DFT results

SevenNet-0 (machine-learned potential) run on TiCoCu2Al8 (P422, No. 89) finished: mean atomic volume = 15.1 Å³/atom